CuLuO2 (P6_3/mmc), (10-10) surface, CuO2 termination above 2 Lu, from the bulk band edges / HSE06 / E_vac − E_CBM: 1.92 eV
IrSrTeO6 (P312), (0001) surface, a half layer of Sr termination above 3 O, from the bulk band edges / HSE06 / E_vac − E_CBM: 2.08 eV
Cr2Ag2O7 (P-1), (10-1) surface, O (out of CrO) termination above O, O, Cr (out of CrO) and CrO, from the bulk band edges / r2SCAN / E_vac − E_CBM: 6.02 eV
AgNi(SO4)2 (P-1), (10-2) surface, ending in O over O, from the bulk band edges / HSE06 / E_vac − E_CBM: 7.22 eV
ZnMgSi2As4 (I-4), (110) surface, As termination above ZnSi, from the bulk band edges / r2SCAN / E_vac − E_CBM: 3.95 eV
TiNa2Cl4 (Pbam), (010) surface, Cl termination above Ti, from the bulk band edges / r2SCAN+U / E_vac − E_CBM: 2.29 eV
AlAgSeS (Cc), (110) surface, Se termination above Al, from the bulk band edges / r2SCAN / E_vac − E_CBM: 4.08 eV
Mn3P2O8 (P2_1/c), (011) surface, a half layer of O termination above Mn, a half layer of O and P, from the bulk band edges / HSE06 / E_vac − E_CBM: 2.47 eV